Calculated properties

Within GGA-PBEsol, hexagonal copper(I) bromide (P63/mmc, #194) is found to have an E_form of -0.3 eV per atom. When CuBr (A) is measured, the formation enthalpy is -25 kcal/mol (298 K).